[MS-B86bl] orthorhombic CuGeO3 (Pmma) (remark: not the ground state): largest local spin magnetic moment μ_spin = 0.690 μB
[PET-MAD-S 1.6 (machine-learned potential)] Ti₅WZn₂ (I4/mmm): C44 = 80.14 GPa, Poisson's ratio ν_H in the Hill approximation = 0.360, polycrystalline longitudinal sound velocity = 4.874 km/s, transverse elastic wave velocity in the polycrystal = 2.278 km/s, elastic Debye temperature θ_D = 303.7 K
[WC] LaAgCdP₂ (P3m1), neutral Cd antisite on the La site (Cd_La), 45-site supercell, all Δμ = 0 relative to the elemental phases (remark: doubtful: it includes the strain energy of another functional's geometry): ΔE_f = 4.63 eV
[r2SCAN] SrAuZnSi2 (I-4m2), (100) surface, 4.3 Å film: surface energy σ = 0.95 J/m2
[HSE06] SnSb2Te4 (R-3m), P substituting for Sb, 1 in 8: calculated maximum gap around the Fermi energy = 0.517 eV, calculated electronic gap between occupied and empty levels = 0.517 eV
[PBEsol] AmSb (R3̄m), Pb at the Sb position (Pb_Sb), on 1 of 14 sublattice sites: ΔE_sub = 1.40 eV
[r2SCAN] α-CuInSe₂, Rh at the In position (Rh_In), on 1 of 8 sublattice sites: length of lattice vector a = 5.806 Å, unit-cell parameter c = 11.40 Å, average distance from the dopant site to its 4 nearest neighbors = 2.427 Å, volumetric strain based on volume per atom = -2.286 %
[HSE06] MgYAu₂ (P4/mmm), (110) surface plane, 4.8 Å slab: electron work function = 3.44 eV
[r2SCAN] A15 Mo₃Sn, Hf at the Mo position (Hf_Mo), on 1 of 24 sublattice sites: ΔE_sub = -0.72 eV
[HSE06] In4GaAsSb4 (R3m), (11-20) surface, 6.7 Å film: calculated minimum direct energy gap = 1.028 eV
[r²SCAN+SOC] NbPtCu (P6̄m2), neutral Nb vacancy (V_Nb), 36-site supercell, all Δμ = 0 relative to the elemental phases (remark: doubtful): ΔE_f = 3.32 eV
[optB88-vdW] Ba₄Ag₂N (P2₁/m), (010) surface plane, 3.8 Å slab (remark: doubtful: the cells may differ in a second way, such as a distortion that only some of them made, so their differences needn't come from the stated change): electronic density of states near the Fermi level (within about 0.2 eV) = 1.111 states/eV per atom